First-principles data

Formula  Space group  Theory  Reflectance at 450 nm [%]  Reflectance at 550 nm [%]  Reflectance at 633 nm [%]  Reflectance at 650 nm [%]
NiIrSn2  Pnnm  DFT-r2SCAN  44  52  56  57
Ce4NbO10  R-3m  r2SCAN+U  30  23  21  21
TiPd6In5  Cmmm  DFT-r2SCAN  49  61  64  65
MgAuAl4Ge2  R-3m  DFT-r2SCAN  50  46  42  41